Relaxed structures from a DFT study of an adlayer of atomic H on Al/Cu-terminated η2-CuAl(001) (axes b < c < a)

They can include metastable forms and reference structures, such as a clean host or a free molecule. Learned potentials proposed many of the starting structures, and made any amorphous part.

A slab (Al60Cu55H15), relaxed in rev-vdW-DF2 with the first 80 atoms held:
130
Lattice="11.861 0 0 -5.7262 10.3872 0 0 0 27.5" pbc="T T F"
Al 3.222 1.439 6
Cu 5.719 1.651 6.026
Al -0.295 3.516 6
Cu 2.202 3.728 6.026
Al 8.048 5.594 6
Cu -1.315 5.806 6.026
Al 4.531 7.671 6
Cu 7.028 7.883 6.026
Al 1.013 9.749 6
Cu 3.511 9.961 6.026
Al 8.217 1.863 6.053
Al 4.699 3.94 6.053
Al 1.182 6.018 6.053
Al -2.335 8.095 6.053
Al 6.008 10.173 6.053
Cu 1.074 1.818 7.314
Cu 9.417 3.895 7.314
Cu 5.9 5.973 7.314
Cu 2.382 8.05 7.314
Cu -1.135 10.128 7.314
Cu 10.333 1.429 7.399
Cu 6.815 3.507 7.399
Cu 3.298 5.584 7.399
Cu -0.219 7.662 7.399
Cu -3.737 9.739 7.399
Al 5.745 1.694 8.638
Al 2.228 3.772 8.638
Al -1.29 5.849 8.638
Al 7.054 7.926 8.638
Al 3.536 10.004 8.638
Al 2.954 0.985 8.86
Al -0.563 3.063 8.86
Al 7.78 5.14 8.86
Al 4.263 7.217 8.86
Al 0.745 9.295 8.86
Al 0.163 0.276 9.083
Al 8.507 2.353 9.083
Al 4.989 4.431 9.083
Al 1.472 6.508 9.083
Al -2.046 8.586 9.083
Cu 7.436 0.541 10.321
Cu 3.919 2.618 10.321
Cu 0.401 4.696 10.321
Cu -3.116 6.773 10.321
Cu 5.227 8.851 10.321
Cu 4.834 0.152 10.406
Cu 1.317 2.229 10.406
Cu -2.201 4.307 10.406
Cu 6.143 6.384 10.406
Cu 2.625 8.462 10.406
Al 9.552 0.107 11.668
Cu 0.189 0.319 11.694
Al 2.686 0.531 11.72
Al 6.035 2.185 11.668
Cu 8.532 2.397 11.694
Al -0.832 2.608 11.72
Al 2.517 4.262 11.668
Cu 5.015 4.474 11.694
Al 7.512 4.686 11.72
Al -1 6.34 11.668
Cu 1.497 6.551 11.694
Al 3.995 6.763 11.72
Al -4.518 8.417 11.668
Cu -2.02 8.629 11.694
Al 0.477 8.841 11.72
Cu 7.404 0.486 12.982
Cu 3.886 2.564 12.982
Cu 0.369 4.641 12.982
Cu -3.148 6.718 12.982
Cu 5.195 8.796 12.982
Cu 4.802 0.097 13.067
Cu 1.284 2.175 13.067
Cu -2.233 4.252 13.067
Cu 6.111 6.33 13.067
Cu 2.593 8.407 13.067
Al 0.214 0.362 14.305
Al 8.557 2.44 14.305
Al 5.04 4.517 14.305
Al 1.523 6.595 14.305
Al -1.995 8.672 14.305
Al 2.271 3.81 14.531
Al -1.259 5.895 14.515
Al 5.76 1.724 14.591
Al 3.57 10.019 14.583
Al 2.931 1.017 14.726
Al -0.531 3.063 14.729
Al 7.814 5.15 14.705
Al 4.269 7.213 14.697
Al 7.019 7.917 14.659
Al 0.758 9.316 14.711
Cu 6.773 3.393 16.021
Cu 0.583 5.075 15.967
Cu -2.86 7.142 15.991
Cu -0.296 7.518 16.007
Cu 7.66 0.939 16.08
Cu 10.237 1.3 16.056
Cu 4.198 3.033 16.069
Cu 3.11 5.424 16.137
Cu 5.428 9.236 16.126
Cu -3.823 9.582 16.053
Al 5.296 5.159 17.093
Cu 3.949 7.476 17.127
Cu 3.081 1.081 17.178
Cu -0.472 3.176 17.21
Cu 7.737 5.452 17.194
Cu 0.992 9.327 17.178
Al 1.972 3.277 17.301
Al -1.524 9.251 17.388
Al 0.481 0.739 17.491
Al -1.47 5.763 17.538
Al 5.596 1.308 17.615
Al 8.664 2.821 17.566
H 2.442 8.422 17.608
H -1.823 3.999 17.682
Al 1.502 6.752 17.651
H 4.909 8.71 17.684
Al 3.498 10.111 17.759
H 6.468 5.989 18.108
Al -3.838 7.978 18.093
H 2.68 2.034 18.423
H 0.6 3.38 18.428
H 0.101 9.795 18.437
H -2.239 8.492 18.748
H 0.238 0.48 19.048
H 5.837 1.963 19.046
H 8.495 2.583 19.13
H -1.237 6.076 19.083
H 1.46 6.414 19.205
H 3.551 10.256 19.333
H 7.101 8.2 19.359

A slab (Al60Cu55H15), relaxed in rev-vdW-DF2 with the first 80 atoms held:
130
Lattice="11.861 0 0 -5.7262 10.3872 0 0 0 27.5" pbc="T T F"
Al 3.222 1.439 6
Cu 5.719 1.651 6.026
Al -0.295 3.516 6
Cu 2.202 3.728 6.026
Al 8.048 5.594 6
Cu -1.315 5.806 6.026
Al 4.531 7.671 6
Cu 7.028 7.883 6.026
Al 1.013 9.749 6
Cu 3.511 9.961 6.026
Al 8.217 1.863 6.053
Al 4.699 3.94 6.053
Al 1.182 6.018 6.053
Al -2.335 8.095 6.053
Al 6.008 10.173 6.053
Cu 1.074 1.818 7.314
Cu 9.417 3.895 7.314
Cu 5.9 5.973 7.314
Cu 2.382 8.05 7.314
Cu -1.135 10.128 7.314
Cu 10.333 1.429 7.399
Cu 6.815 3.507 7.399
Cu 3.298 5.584 7.399
Cu -0.219 7.662 7.399
Cu -3.737 9.739 7.399
Al 5.745 1.694 8.638
Al 2.228 3.772 8.638
Al -1.29 5.849 8.638
Al 7.054 7.926 8.638
Al 3.536 10.004 8.638
Al 2.954 0.985 8.86
Al -0.563 3.063 8.86
Al 7.78 5.14 8.86
Al 4.263 7.217 8.86
Al 0.745 9.295 8.86
Al 0.163 0.276 9.083
Al 8.507 2.353 9.083
Al 4.989 4.431 9.083
Al 1.472 6.508 9.083
Al -2.046 8.586 9.083
Cu 7.436 0.541 10.321
Cu 3.919 2.618 10.321
Cu 0.401 4.696 10.321
Cu -3.116 6.773 10.321
Cu 5.227 8.851 10.321
Cu 4.834 0.152 10.406
Cu 1.317 2.229 10.406
Cu -2.201 4.307 10.406
Cu 6.143 6.384 10.406
Cu 2.625 8.462 10.406
Al 9.552 0.107 11.668
Cu 0.189 0.319 11.694
Al 2.686 0.531 11.72
Al 6.035 2.185 11.668
Cu 8.532 2.397 11.694
Al -0.832 2.608 11.72
Al 2.517 4.262 11.668
Cu 5.015 4.474 11.694
Al 7.512 4.686 11.72
Al -1 6.34 11.668
Cu 1.497 6.551 11.694
Al 3.995 6.763 11.72
Al -4.518 8.417 11.668
Cu -2.02 8.629 11.694
Al 0.477 8.841 11.72
Cu 7.404 0.486 12.982
Cu 3.886 2.564 12.982
Cu 0.369 4.641 12.982
Cu -3.148 6.718 12.982
Cu 5.195 8.796 12.982
Cu 4.802 0.097 13.067
Cu 1.284 2.175 13.067
Cu -2.233 4.252 13.067
Cu 6.111 6.33 13.067
Cu 2.593 8.407 13.067
Al 0.214 0.362 14.305
Al 8.557 2.44 14.305
Al 5.04 4.517 14.305
Al 1.523 6.595 14.305
Al -1.995 8.672 14.305
Al 5.787 1.756 14.522
Al -1.285 5.888 14.547
Al 7.072 7.981 14.521
Al 3.576 10.027 14.545
Al 2.237 3.821 14.578
Al 4.283 7.256 14.712
Al 3.011 1.037 14.81
Al -0.543 3.12 14.753
Al 7.779 5.157 14.791
Al 0.752 9.359 14.809
Cu 10.31 1.278 15.954
Cu 3.197 5.48 16.042
Cu -0.368 7.554 15.974
Cu -3.772 9.586 15.957
Cu 7.753 0.88 16.123
Cu 6.731 3.292 16.097
Cu 0.593 5.145 16.13
Cu -2.939 7.155 16.072
Cu 5.518 9.279 16.084
Cu 4.106 3.082 16.16
Al 0.539 0.875 17.232
Al 8.919 2.968 17.195
Al 5.398 5.154 17.23
Al 1.829 7.151 17.244
Cu 4.343 7.408 17.171
Al 5.453 1.196 17.262
Cu -0.502 3.209 17.263
Cu 7.859 5.274 17.317
Cu 2.993 1.1 17.36
Cu 0.807 9.384 17.363
Al -1.806 9.018 17.488
Al 6.958 7.829 17.605
Al 3.552 9.879 17.628
Al 2.084 3.717 17.68
Al -1.354 5.818 17.695
H 5.359 6.825 18.223
H 3.403 8.113 18.217
H 0.628 2.786 18.27
H -1.679 3.124 18.405
H 6.68 5.123 18.444
H 9.006 5.12 18.383
H 6.174 0.111 18.463
H 1.783 0.85 18.455
H 4.143 1.342 18.454
H 1.179 8.201 18.464
H -1.977 8.696 19.047
H 9.416 0.045 19.123
H -0.736 6.106 19.142
H 7.197 8.21 19.135
H 2.544 4.094 19.164

A slab (Al60Cu55H15), relaxed in rev-vdW-DF2 with the first 80 atoms held:
130
Lattice="11.861 0 0 -5.7262 10.3872 0 0 0 27.5" pbc="T T F"
Al 3.222 1.439 6
Cu 5.719 1.651 6.026
Al -0.295 3.516 6
Cu 2.202 3.728 6.026
Al 8.048 5.594 6
Cu -1.315 5.806 6.026
Al 4.531 7.671 6
Cu 7.028 7.883 6.026
Al 1.013 9.749 6
Cu 3.511 9.961 6.026
Al 8.217 1.863 6.053
Al 4.699 3.94 6.053
Al 1.182 6.018 6.053
Al -2.335 8.095 6.053
Al 6.008 10.173 6.053
Cu 1.074 1.818 7.314
Cu 9.417 3.895 7.314
Cu 5.9 5.973 7.314
Cu 2.382 8.05 7.314
Cu -1.135 10.128 7.314
Cu 10.333 1.429 7.399
Cu 6.815 3.507 7.399
Cu 3.298 5.584 7.399
Cu -0.219 7.662 7.399
Cu -3.737 9.739 7.399
Al 5.745 1.694 8.638
Al 2.228 3.772 8.638
Al -1.29 5.849 8.638
Al 7.054 7.926 8.638
Al 3.536 10.004 8.638
Al 2.954 0.985 8.86
Al -0.563 3.063 8.86
Al 7.78 5.14 8.86
Al 4.263 7.217 8.86
Al 0.745 9.295 8.86
Al 0.163 0.276 9.083
Al 8.507 2.353 9.083
Al 4.989 4.431 9.083
Al 1.472 6.508 9.083
Al -2.046 8.586 9.083
Cu 7.436 0.541 10.321
Cu 3.919 2.618 10.321
Cu 0.401 4.696 10.321
Cu -3.116 6.773 10.321
Cu 5.227 8.851 10.321
Cu 4.834 0.152 10.406
Cu 1.317 2.229 10.406
Cu -2.201 4.307 10.406
Cu 6.143 6.384 10.406
Cu 2.625 8.462 10.406
Al 9.552 0.107 11.668
Cu 0.189 0.319 11.694
Al 2.686 0.531 11.72
Al 6.035 2.185 11.668
Cu 8.532 2.397 11.694
Al -0.832 2.608 11.72
Al 2.517 4.262 11.668
Cu 5.015 4.474 11.694
Al 7.512 4.686 11.72
Al -1 6.34 11.668
Cu 1.497 6.551 11.694
Al 3.995 6.763 11.72
Al -4.518 8.417 11.668
Cu -2.02 8.629 11.694
Al 0.477 8.841 11.72
Cu 7.404 0.486 12.982
Cu 3.886 2.564 12.982
Cu 0.369 4.641 12.982
Cu -3.148 6.718 12.982
Cu 5.195 8.796 12.982
Cu 4.802 0.097 13.067
Cu 1.284 2.175 13.067
Cu -2.233 4.252 13.067
Cu 6.111 6.33 13.067
Cu 2.593 8.407 13.067
Al 0.214 0.362 14.305
Al 8.557 2.44 14.305
Al 5.04 4.517 14.305
Al 1.523 6.595 14.305
Al -1.995 8.672 14.305
Al 5.796 1.805 14.506
Al -1.294 5.922 14.509
Al 2.251 3.79 14.623
Al 7.04 7.938 14.581
Al 3.554 10.015 14.6
Al -0.555 3.113 14.74
Al 7.785 5.148 14.712
Al 4.255 7.228 14.722
Al 0.757 9.363 14.749
Al 3.015 1.052 14.79
Cu -0.244 7.511 15.948
Cu -3.795 9.603 15.932
Cu 10.298 1.303 15.971
Cu 0.543 5.117 16.018
Cu 6.698 3.379 16.096
Cu 3.208 5.435 16.081
Cu -2.887 7.215 16.07
Cu 5.525 9.292 16.143
Cu 7.76 0.945 16.218
Cu 4.109 3.033 16.173
Al -1.615 9.16 17.117
Al 0.578 0.951 17.232
Al 8.911 3.049 17.243
Cu 7.871 5.315 17.154
Cu 4.324 7.39 17.167
Al 5.542 1.236 17.258
Cu -0.487 3.255 17.294
Cu 0.854 9.413 17.25
Cu 3.052 0.978 17.353
Al 1.79 7.147 17.513
Al -1.401 5.786 17.593
Al 5.303 5.013 17.671
Al 6.89 7.691 17.681
Al 3.53 9.867 17.668
H 4.076 2.195 17.849
Al 1.78 4.43 18.047
H 0.761 2.686 18.074
H 8.967 4.803 18.173
H 3.33 8.053 18.217
H 7.01 5.898 18.324
H 5.233 6.849 18.334
H 10.2 2.996 18.44
H 1.835 0.808 18.459
H 1.174 8.562 18.556
H 1.531 6.082 18.808
H 5.103 4.429 19.141
H -1.052 6.221 19.093
H -4.596 8.34 19.091
H 9.467 0 19.165
H 2.56 3.81 19.278

A slab (Al60Cu55H18), relaxed in rev-vdW-DF2 with the first 80 atoms held:
133
Lattice="11.861 0 0 -5.7262 10.3872 0 0 0 27.5" pbc="T T F"
Al 3.222 1.439 6
Cu 5.719 1.651 6.026
Al -0.295 3.516 6
Cu 2.202 3.728 6.026
Al 8.048 5.594 6
Cu -1.315 5.806 6.026
Al 4.531 7.671 6
Cu 7.028 7.883 6.026
Al 1.013 9.749 6
Cu 3.511 9.961 6.026
Al 8.217 1.863 6.053
Al 4.699 3.94 6.053
Al 1.182 6.018 6.053
Al -2.335 8.095 6.053
Al 6.008 10.173 6.053
Cu 1.074 1.818 7.314
Cu 9.417 3.895 7.314
Cu 5.9 5.973 7.314
Cu 2.382 8.05 7.314
Cu -1.135 10.128 7.314
Cu 10.333 1.429 7.399
Cu 6.815 3.507 7.399
Cu 3.298 5.584 7.399
Cu -0.219 7.662 7.399
Cu -3.737 9.739 7.399
Al 5.745 1.694 8.638
Al 2.228 3.772 8.638
Al -1.29 5.849 8.638
Al 7.054 7.926 8.638
Al 3.536 10.004 8.638
Al 2.954 0.985 8.86
Al -0.563 3.063 8.86
Al 7.78 5.14 8.86
Al 4.263 7.217 8.86
Al 0.745 9.295 8.86
Al 0.163 0.276 9.083
Al 8.507 2.353 9.083
Al 4.989 4.431 9.083
Al 1.472 6.508 9.083
Al -2.046 8.586 9.083
Cu 7.436 0.541 10.321
Cu 3.919 2.618 10.321
Cu 0.401 4.696 10.321
Cu -3.116 6.773 10.321
Cu 5.227 8.851 10.321
Cu 4.834 0.152 10.406
Cu 1.317 2.229 10.406
Cu -2.201 4.307 10.406
Cu 6.143 6.384 10.406
Cu 2.625 8.462 10.406
Al 9.552 0.107 11.668
Cu 0.189 0.319 11.694
Al 2.686 0.531 11.72
Al 6.035 2.185 11.668
Cu 8.532 2.397 11.694
Al -0.832 2.608 11.72
Al 2.517 4.262 11.668
Cu 5.015 4.474 11.694
Al 7.512 4.686 11.72
Al -1 6.34 11.668
Cu 1.497 6.551 11.694
Al 3.995 6.763 11.72
Al -4.518 8.417 11.668
Cu -2.02 8.629 11.694
Al 0.477 8.841 11.72
Cu 7.404 0.486 12.982
Cu 3.886 2.564 12.982
Cu 0.369 4.641 12.982
Cu -3.148 6.718 12.982
Cu 5.195 8.796 12.982
Cu 4.802 0.097 13.067
Cu 1.284 2.175 13.067
Cu -2.233 4.252 13.067
Cu 6.111 6.33 13.067
Cu 2.593 8.407 13.067
Al 0.214 0.362 14.305
Al 8.557 2.44 14.305
Al 5.04 4.517 14.305
Al 1.523 6.595 14.305
Al -1.995 8.672 14.305
Al 2.258 3.828 14.547
Al 7.077 7.961 14.516
Al 3.564 10.081 14.473
Al 5.772 1.754 14.55
Al 2.977 1.011 14.709
Al -0.53 3.03 14.671
Al 7.768 5.177 14.748
Al -1.28 5.749 14.72
Al 4.235 7.25 14.723
Al 0.749 9.291 14.718
Cu 5.444 9.224 15.922
Cu 7.624 0.934 16.034
Cu -2.911 7.179 15.986
Cu -3.847 9.617 15.963
Cu 10.209 1.245 16.056
Cu 4.157 2.995 16.087
Cu 6.756 3.378 16.072
Cu 0.699 5.036 16.111
Cu 3.24 5.437 16.073
Cu -0.339 7.494 16.057
Cu -0.798 3.291 17.078
Cu 2.948 1.131 17.184
Cu 8.121 5.168 17.224
Cu 4.359 7.358 17.196
Cu 0.777 9.41 17.177
Al 3.301 9.61 17.283
Al 0.286 0.703 17.513
H -2.224 4.117 17.53
Al 1.724 6.985 17.548
Al 6.985 7.851 17.471
Al -1.808 9.218 17.478
Al 5.562 1.474 17.591
H 0.478 4.245 17.612
Al 5.343 4.778 17.596
H 5.742 6.552 17.637
H 1.609 1.971 17.694
Al 8.664 2.608 17.661
Al 2.309 3.7 17.756
Al -1.895 6.544 18.242
H -0.237 9.989 18.24
H 1.849 8.941 18.256
H 4.058 8.458 18.393
H 3.438 0.331 18.477
H 8.427 5.757 18.719
H -2.084 8.205 18.845
H 0.05 0.32 19.044
H 7.25 8.129 19.013
H 5.786 1.914 19.101
H 1.693 6.581 19.089
H 8.55 2.202 19.197
H 5.158 4.539 19.156
H -0.768 5.959 19.182
H 2.429 3.926 19.317

A slab (Al60Cu55H18), relaxed in rev-vdW-DF2 with the first 80 atoms held:
133
Lattice="11.861 0 0 -5.7262 10.3872 0 0 0 27.5" pbc="T T F"
Al 3.222 1.439 6
Cu 5.719 1.651 6.026
Al -0.295 3.516 6
Cu 2.202 3.728 6.026
Al 8.048 5.594 6
Cu -1.315 5.806 6.026
Al 4.531 7.671 6
Cu 7.028 7.883 6.026
Al 1.013 9.749 6
Cu 3.511 9.961 6.026
Al 8.217 1.863 6.053
Al 4.699 3.94 6.053
Al 1.182 6.018 6.053
Al -2.335 8.095 6.053
Al 6.008 10.173 6.053
Cu 1.074 1.818 7.314
Cu 9.417 3.895 7.314
Cu 5.9 5.973 7.314
Cu 2.382 8.05 7.314
Cu -1.135 10.128 7.314
Cu 10.333 1.429 7.399
Cu 6.815 3.507 7.399
Cu 3.298 5.584 7.399
Cu -0.219 7.662 7.399
Cu -3.737 9.739 7.399
Al 5.745 1.694 8.638
Al 2.228 3.772 8.638
Al -1.29 5.849 8.638
Al 7.054 7.926 8.638
Al 3.536 10.004 8.638
Al 2.954 0.985 8.86
Al -0.563 3.063 8.86
Al 7.78 5.14 8.86
Al 4.263 7.217 8.86
Al 0.745 9.295 8.86
Al 0.163 0.276 9.083
Al 8.507 2.353 9.083
Al 4.989 4.431 9.083
Al 1.472 6.508 9.083
Al -2.046 8.586 9.083
Cu 7.436 0.541 10.321
Cu 3.919 2.618 10.321
Cu 0.401 4.696 10.321
Cu -3.116 6.773 10.321
Cu 5.227 8.851 10.321
Cu 4.834 0.152 10.406
Cu 1.317 2.229 10.406
Cu -2.201 4.307 10.406
Cu 6.143 6.384 10.406
Cu 2.625 8.462 10.406
Al 9.552 0.107 11.668
Cu 0.189 0.319 11.694
Al 2.686 0.531 11.72
Al 6.035 2.185 11.668
Cu 8.532 2.397 11.694
Al -0.832 2.608 11.72
Al 2.517 4.262 11.668
Cu 5.015 4.474 11.694
Al 7.512 4.686 11.72
Al -1 6.34 11.668
Cu 1.497 6.551 11.694
Al 3.995 6.763 11.72
Al -4.518 8.417 11.668
Cu -2.02 8.629 11.694
Al 0.477 8.841 11.72
Cu 7.404 0.486 12.982
Cu 3.886 2.564 12.982
Cu 0.369 4.641 12.982
Cu -3.148 6.718 12.982
Cu 5.195 8.796 12.982
Cu 4.802 0.097 13.067
Cu 1.284 2.175 13.067
Cu -2.233 4.252 13.067
Cu 6.111 6.33 13.067
Cu 2.593 8.407 13.067
Al 0.214 0.362 14.305
Al 8.557 2.44 14.305
Al 5.04 4.517 14.305
Al 1.523 6.595 14.305
Al -1.995 8.672 14.305
Al 2.263 3.818 14.549
Al -1.248 5.9 14.546
Al 3.523 10.029 14.537
Al 5.732 1.651 14.647
Al 7.07 7.944 14.565
Al 2.926 1.03 14.679
Al -0.562 3.091 14.715
Al 7.796 5.153 14.703
Al 4.274 7.216 14.719
Al 0.757 9.288 14.653
Cu 10.24 1.266 15.915
Cu 6.696 3.383 15.984
Cu -2.892 7.138 16.018
Cu 5.433 9.216 16.002
Cu -3.854 9.619 16.037
Cu 7.687 0.972 16.117
Cu 4.127 2.967 16.101
Cu 0.604 5.051 16.101
Cu 3.214 5.427 16.054
Cu -0.267 7.511 16.06
Cu 3.651 0.768 17.031
Cu 0.445 9.733 17.05
Al 8.893 2.961 17.245
Cu -0.498 3.116 17.215
Cu 7.813 5.247 17.157
Cu 4.235 7.375 17.204
Al -1.46 5.585 17.533
Al 6.695 7.552 17.505
H 0.339 8.097 17.506
Al 3.333 9.924 17.537
Al 0.122 0.574 17.593
H 0.891 2.251 17.603
Al 2.184 3.554 17.569
Al 5.192 4.862 17.559
H -3.35 10.175 17.563
Al 1.71 6.684 17.704
H 2.853 8.178 17.674
Al 5.872 1.806 17.766
H 4.952 0.169 17.926
Al -2.595 8.441 18.06
H 8.833 4.646 18.217
H 6.81 5.849 18.226
H -1.6 2.963 18.441
H 5.186 7.413 18.506
H -4.239 8.177 18.772
H -1.188 6.092 19.023
H 0.32 0.208 19.127
H 2.4 3.724 19.135
H 4.962 4.539 19.1
H 3.65 10.301 19.056
H 6.175 2.09 19.301
H 1.478 6.561 19.267
H -1.833 8.71 19.414

A slab (Al60Cu55H18), relaxed in rev-vdW-DF2 with the first 80 atoms held:
133
Lattice="11.861 0 0 -5.7262 10.3872 0 0 0 27.5" pbc="T T F"
Al 3.222 1.439 6
Cu 5.719 1.651 6.026
Al -0.295 3.516 6
Cu 2.202 3.728 6.026
Al 8.048 5.594 6
Cu -1.315 5.806 6.026
Al 4.531 7.671 6
Cu 7.028 7.883 6.026
Al 1.013 9.749 6
Cu 3.511 9.961 6.026
Al 8.217 1.863 6.053
Al 4.699 3.94 6.053
Al 1.182 6.018 6.053
Al -2.335 8.095 6.053
Al 6.008 10.173 6.053
Cu 1.074 1.818 7.314
Cu 9.417 3.895 7.314
Cu 5.9 5.973 7.314
Cu 2.382 8.05 7.314
Cu -1.135 10.128 7.314
Cu 10.333 1.429 7.399
Cu 6.815 3.507 7.399
Cu 3.298 5.584 7.399
Cu -0.219 7.662 7.399
Cu -3.737 9.739 7.399
Al 5.745 1.694 8.638
Al 2.228 3.772 8.638
Al -1.29 5.849 8.638
Al 7.054 7.926 8.638
Al 3.536 10.004 8.638
Al 2.954 0.985 8.86
Al -0.563 3.063 8.86
Al 7.78 5.14 8.86
Al 4.263 7.217 8.86
Al 0.745 9.295 8.86
Al 0.163 0.276 9.083
Al 8.507 2.353 9.083
Al 4.989 4.431 9.083
Al 1.472 6.508 9.083
Al -2.046 8.586 9.083
Cu 7.436 0.541 10.321
Cu 3.919 2.618 10.321
Cu 0.401 4.696 10.321
Cu -3.116 6.773 10.321
Cu 5.227 8.851 10.321
Cu 4.834 0.152 10.406
Cu 1.317 2.229 10.406
Cu -2.201 4.307 10.406
Cu 6.143 6.384 10.406
Cu 2.625 8.462 10.406
Al 9.552 0.107 11.668
Cu 0.189 0.319 11.694
Al 2.686 0.531 11.72
Al 6.035 2.185 11.668
Cu 8.532 2.397 11.694
Al -0.832 2.608 11.72
Al 2.517 4.262 11.668
Cu 5.015 4.474 11.694
Al 7.512 4.686 11.72
Al -1 6.34 11.668
Cu 1.497 6.551 11.694
Al 3.995 6.763 11.72
Al -4.518 8.417 11.668
Cu -2.02 8.629 11.694
Al 0.477 8.841 11.72
Cu 7.404 0.486 12.982
Cu 3.886 2.564 12.982
Cu 0.369 4.641 12.982
Cu -3.148 6.718 12.982
Cu 5.195 8.796 12.982
Cu 4.802 0.097 13.067
Cu 1.284 2.175 13.067
Cu -2.233 4.252 13.067
Cu 6.111 6.33 13.067
Cu 2.593 8.407 13.067
Al 0.214 0.362 14.305
Al 8.557 2.44 14.305
Al 5.04 4.517 14.305
Al 1.523 6.595 14.305
Al -1.995 8.672 14.305
Al 2.261 3.808 14.546
Al 3.525 10.032 14.541
Al 5.751 1.687 14.609
Al -1.255 5.888 14.557
Al 7.048 7.929 14.614
Al 0.758 9.293 14.646
Al 2.947 1.004 14.658
Al -0.564 3.085 14.717
Al 7.798 5.153 14.701
Al 4.26 7.22 14.702
Cu 10.243 1.258 15.937
Cu 6.707 3.389 15.995
Cu 3.223 5.411 16.027
Cu -2.883 7.163 16.028
Cu 5.432 9.23 16.029
Cu 7.675 0.966 16.131
Cu 4.147 2.991 16.088
Cu 0.612 5.049 16.088
Cu -0.254 7.502 16.064
Cu -3.859 9.622 16.061
Cu 3.397 0.964 17.106
Cu 7.833 5.272 17.146
Cu 0.493 9.693 17.064
Al 8.892 2.978 17.24
Cu -0.507 3.133 17.205
Cu 4.244 7.367 17.161
H 0.322 8.075 17.537
Al 0.161 0.593 17.642
H 0.868 2.303 17.642
Al 2.221 3.521 17.582
Al 5.213 4.944 17.56
Al -1.455 5.577 17.559
H 2.853 8.159 17.628
Al 3.344 9.903 17.551
H -3.62 10.374 17.564
H 4.783 0.059 17.683
Al 5.793 1.805 17.723
Al 1.776 6.628 17.704
Al 6.712 7.633 17.666
Al -1.971 8.739 17.698
H 8.838 4.693 18.231
H 6.813 5.854 18.207
H -1.605 2.992 18.43
H 5.085 7.209 18.489
H -1.08 6.063 19.029
H -4.48 8.29 18.951
H 2.363 3.853 19.132
H 4.965 4.46 19.057
H 3.564 10.271 19.086
H 0.18 0.337 19.206
H 6.019 1.934 19.292
H 1.497 6.595 19.262
H -1.967 8.636 19.273

A slab (Al60Cu55H18), relaxed in rev-vdW-DF2 with the first 80 atoms held:
133
Lattice="11.861 0 0 -5.7262 10.3872 0 0 0 27.5" pbc="T T F"
Al 3.222 1.439 6
Cu 5.719 1.651 6.026
Al -0.295 3.516 6
Cu 2.202 3.728 6.026
Al 8.048 5.594 6
Cu -1.315 5.806 6.026
Al 4.531 7.671 6
Cu 7.028 7.883 6.026
Al 1.013 9.749 6
Cu 3.511 9.961 6.026
Al 8.217 1.863 6.053
Al 4.699 3.94 6.053
Al 1.182 6.018 6.053
Al -2.335 8.095 6.053
Al 6.008 10.173 6.053
Cu 1.074 1.818 7.314
Cu 9.417 3.895 7.314
Cu 5.9 5.973 7.314
Cu 2.382 8.05 7.314
Cu -1.135 10.128 7.314
Cu 10.333 1.429 7.399
Cu 6.815 3.507 7.399
Cu 3.298 5.584 7.399
Cu -0.219 7.662 7.399
Cu -3.737 9.739 7.399
Al 5.745 1.694 8.638
Al 2.228 3.772 8.638
Al -1.29 5.849 8.638
Al 7.054 7.926 8.638
Al 3.536 10.004 8.638
Al 2.954 0.985 8.86
Al -0.563 3.063 8.86
Al 7.78 5.14 8.86
Al 4.263 7.217 8.86
Al 0.745 9.295 8.86
Al 0.163 0.276 9.083
Al 8.507 2.353 9.083
Al 4.989 4.431 9.083
Al 1.472 6.508 9.083
Al -2.046 8.586 9.083
Cu 7.436 0.541 10.321
Cu 3.919 2.618 10.321
Cu 0.401 4.696 10.321
Cu -3.116 6.773 10.321
Cu 5.227 8.851 10.321
Cu 4.834 0.152 10.406
Cu 1.317 2.229 10.406
Cu -2.201 4.307 10.406
Cu 6.143 6.384 10.406
Cu 2.625 8.462 10.406
Al 9.552 0.107 11.668
Cu 0.189 0.319 11.694
Al 2.686 0.531 11.72
Al 6.035 2.185 11.668
Cu 8.532 2.397 11.694
Al -0.832 2.608 11.72
Al 2.517 4.262 11.668
Cu 5.015 4.474 11.694
Al 7.512 4.686 11.72
Al -1 6.34 11.668
Cu 1.497 6.551 11.694
Al 3.995 6.763 11.72
Al -4.518 8.417 11.668
Cu -2.02 8.629 11.694
Al 0.477 8.841 11.72
Cu 7.404 0.486 12.982
Cu 3.886 2.564 12.982
Cu 0.369 4.641 12.982
Cu -3.148 6.718 12.982
Cu 5.195 8.796 12.982
Cu 4.802 0.097 13.067
Cu 1.284 2.175 13.067
Cu -2.233 4.252 13.067
Cu 6.111 6.33 13.067
Cu 2.593 8.407 13.067
Al 0.214 0.362 14.305
Al 8.557 2.44 14.305
Al 5.04 4.517 14.305
Al 1.523 6.595 14.305
Al -1.995 8.672 14.305
Al 2.278 3.825 14.539
Al 5.779 1.732 14.567
Al 7.002 7.978 14.58
Al 3.548 10.028 14.56
Al 2.97 1.011 14.711
Al -0.527 3.069 14.714
Al 7.789 5.184 14.724
Al -1.262 5.786 14.692
Al 4.247 7.231 14.682
Al 0.743 9.305 14.706
Cu 10.274 1.274 15.986
Cu 6.711 3.43 16.04
Cu -2.898 7.193 15.965
Cu -0.309 7.507 16.044
Cu -3.839 9.627 15.985
Cu 7.65 0.991 16.079
Cu 4.18 2.978 16.093
Cu 0.694 5.033 16.11
Cu 3.234 5.434 16.071
Cu 5.38 9.253 16.149
Cu 4.576 7.152 17.133
Cu 3.075 1.084 17.189
Al 8.777 2.976 17.21
Cu -0.651 3.218 17.188
Cu 7.818 5.379 17.209
Cu 0.831 9.426 17.151
Al 0.401 0.731 17.498
H 6.132 6.357 17.48
Al 1.772 6.961 17.523
Al -1.688 9.183 17.478
Al 5.209 4.711 17.635
Al 7.116 7.952 17.574
Al 5.642 1.426 17.656
H 1.739 1.95 17.709
Al 2.312 3.681 17.748
H 0.52 4.273 17.669
H 4.622 8.77 17.66
H 2.18 8.756 17.831
Al 3.341 10.18 17.751
Al -1.948 6.493 18.173
H -1.858 3.466 18.316
H -0.058 9.887 18.377
H 3.613 0.333 18.481
H 8.453 5.559 18.689
H -2.057 8.157 18.82
H 0.136 0.422 19.042
H 5.943 1.936 19.134
H -0.826 5.88 19.1
H 1.693 6.577 19.067
H 7.24 8.143 19.145
H 5.141 4.535 19.211
H 9.223 0.215 19.276
H 2.477 3.926 19.303
